Calculated properties

According to HSE06 + spin-orbit coupling, conduction electrons in C4H8Cl2GeO2 (C2/c, monoclinic) has a Seebeck coefficient at 300 K (doping 1e+18 per cm³) of -622 μV/K, a Seebeck coefficient at 300 K (doping 1e+19 per cm³) of -424 μV/K, a Seebeck coefficient at 300 K (doping 1e+20 per cm³) of -232 μV/K and a Seebeck coefficient at 300 K (doping 1e+21 per cm³) of -78 μV/K. According to PBEsol on HSE06 bands, electrons in h-BN (P63/mmc) (remark: The power factor isn't converged with the carriers' mesh of wavevectors) has a drift mobility at 300 K (a) of 89 cm²/(V s) and a drift mobility at 300 K (c) of 9.1 cm²/(V s). At the r2SCAN + spin-orbit coupling level, mobile holes (h⁺) in Sc2Rh5GaB2 (P4/mbm, tetragonal) (remark: The undoped crystal's own electrons and holes change the coefficient by 10 μV/K or more up to 10²¹ per cm³ at 300 K, up to 10²¹ at 600 K and up to 10²¹ at 900 K, and the second set's often at heavier doping and lower temperature too. Those values hang on the overlap, and on giving electrons and holes the same relaxation time. r2SCAN can close a real gap. HSE06 gives these bands no gap) shows a highest power factor over relaxation time (300 K) of 7.0 ×10¹⁰ W/(m K² s), a highest power factor over relaxation time (600 K) of 16 ×10¹⁰ W/(m K² s) and a highest power factor over relaxation time (900 K) of 17 ×10¹⁰ W/(m K² s). According to r2SCAN + spin-orbit coupling, PrBi2O4Cl (P4/mmm, tetragonal) has a undoped Seebeck coefficient (900 K) of -578 μV/K. At the r2SCAN+rVV10 level, CsHoZnTe3 (Cmcm, orthorhombic) (remark: without LO-TO splitting) shows a top optical phonon of 190 cm⁻¹. According to HSE06 + spin-orbit coupling, conduction electrons in Ga2GeO5 (Cmcm, orthorhombic) has a Seebeck coefficient at 600 K (doping 1e+18 per cm³) of -423 μV/K, a Seebeck coefficient at 600 K (doping 1e+19 per cm³) of -231 μV/K and a Seebeck coefficient at 600 K (doping 1e+20 per cm³) of -79 μV/K. At the DFT-r2SCAN level, Gd2SiO4Te (Pbcm, orthorhombic) (at 600 K) shows a frequency below which heat is carried (50%) of 60 cm-1 and a frequency below which heat is carried (90%) of 272 cm-1. At the r2SCAN + spin-orbit coupling level, conduction electrons in CaZnPb (P63mc, hexagonal) (remark: The undoped crystal's own electrons and holes change the coefficient by 10 μV/K or more up to 10²¹ per cm³ at 300 K, up to 10²¹ at 600 K and up to 10²¹ at 900 K, and the second set's often at heavier doping and lower temperature too. Those values hang on the overlap, and on giving electrons and holes the same relaxation time. r2SCAN can close a real gap. HSE06 gives these bands no gap) shows a Seebeck coefficient at 600 K (doping 1e+18 per cm³) of -54 μV/K, a Seebeck coefficient at 600 K (doping 1e+19 per cm³) of -54 μV/K, a Seebeck coefficient at 600 K (doping 1e+20 per cm³) of -57 μV/K and a Seebeck coefficient at 600 K (doping 1e+21 per cm³) of -52 μV/K. According to DFT-r2SCAN, orthorhombic inverse perovskite Ca3GeO (Pnma, orthorhombic) (at 300 K) has a frequency below which heat is carried in 100 nm grains (50%) of 106 cm-1 and a frequency below which heat is carried in 100 nm grains (90%) of 307 cm-1. At the r2SCAN+rVV10 level, Mg5MnSb4 (P3m1, trigonal) shows a rms displacement along one axis at 298 K (Mg) of 0.141 Å, a rms displacement along one axis at 298 K (Mn) of 0.132 Å and a rms displacement along one axis at 298 K (Sb) of 0.121 Å. At the DFT-r2SCAN level, Ba2AgSbO6 (I4/m, tetragonal) (at 300 K) shows a median free path (heat carriers) of 9.0 nm, a median speed (heat carriers) of 2.5 km/s and a median lifetime (heat carriers) of 3.6 ps. At the DFT-r2SCAN level, Sc3AlO6 (R-3, rhombohedral) (at 300 K) shows a lattice thermal conductivity (a) of 18 W/(m K), a lattice thermal conductivity (b) of 18 W/(m K) and a lattice thermal conductivity (c) of 16 W/(m K).